Computed values

potassium sodium aluminum oxide (K4NaAlO4) [I222, no. 23] | r2SCAN+U ΔSCF, scaled to measurement | estimated energy of the first 4f–5d absorption band of Eu²⁺ 1.49 eV
K2NaAlO3 [C2/m] | r2SCAN+U ΔSCF, scaled to measurement | estimated energy of the first 4f–5d absorption band of Eu²⁺ 2.20 eV
KNaSiO3 [P21, no. 4], site: K | r2SCAN+U ΔSCF estimate, scaled to measurement | estimated energy of the first 4f–5d absorption band of Eu²⁺ 3.07 eV
cubic perovskite potassium magnesium trifluoride | r2SCAN+U ΔSCF, scaled to measurement | estimated energy of the first 4f–5d absorption band of Eu²⁺ 3.84 eV
potassium aluminum oxide (K5AlO4) [I222, no. 23], site: K1 | r2SCAN+U ΔSCF estimate, scaled to measurement | estimated energy of the first 4f–5d absorption band of Eu²⁺ 1.54 eV
strontium thioaluminate [P21, no. 4] | r2SCAN+U ΔSCF, scaled to measurement | estimated energy of the first 4f–5d absorption band of Eu²⁺ 2.94 eV
sodium lithium calcium iodide (NaLiCaI4) [P2/m, no. 10] | r2SCAN+U ΔSCF estimate, scaled to measurement | estimated energy of the first 4f–5d absorption band of Eu²⁺ 2.86 eV
rubidium potassium sulfide (RbKS) [Pnma, no. 62] | r2SCAN+U ΔSCF, scaled to measurement | estimated energy of the first 4f–5d absorption band of Eu²⁺ 2.64 eV
SrCaSiSe2S2 [Pnma, no. 62] | r2SCAN+U ΔSCF, scaled to measurement | estimated energy of the first 4f–5d absorption band of Eu²⁺ 2.62 eV
RbBF4 [Pnma] | r2SCAN+U ΔSCF, scaled to measurement | estimated energy of the first 4f–5d absorption band of Eu²⁺ 3.80 eV
Sr3P6O6N8 [P-3, no. 147] | r2SCAN+U ΔSCF, scaled to measurement | estimated energy of the first 4f–5d absorption band of Eu²⁺ 2.82 eV
cubic K2SiF6 [Fm-3m] | r2SCAN+U ΔSCF, scaled to measurement | estimated energy of the first 4f–5d absorption band of Eu²⁺ 3.90 eV